First-principles data

* CF3CCHC(CF3)O adsorbed on θ-CuAl2(101) (Al/Cu-terminated): r2SCAN+rVV10//rev-vdW-DF2 (remark: the same calculation in rev-vdW-DF2 missed its lab check) energy of formation from H2O(g), CH4(g), HF(g) and H2(g) 8.46 eV
* CH2CH2OH on CH2CHCH2-precovered Ir(111) (2.9 CH2CHCH2/nm²), slab cell with a surface area of 1.03 nm²: optB88-vdW//rev-vdW-DF2 (remark: the same calculation in rev-vdW-DF2 missed its lab check on clean surfaces) formation energy referenced to gas-phase CH4, H2O and H2 1.56 eV, ΔΔE_ads vs. clean surface (positive = weaker binding) 0.43 eV
* HCO on C6H6-precovered Mo(321) (1.2 C6H6/nm²), slab cell with a surface area of 1.67 nm²: RPBE//rev-vdW-DF2 (remark: the same calculation in rev-vdW-DF2 missed its lab check on clean surfaces) formation energy referenced to gas-phase CH4, H2O and H2 0.89 eV
* AlH adsorbed on Al-terminated D023-ZrAl3(110): r2SCAN+rVV10//rev-vdW-DF2 (remark: the same calculation in rev-vdW-DF2 missed its lab check) formation energy referenced to solid aluminum and H2 gas -0.09 eV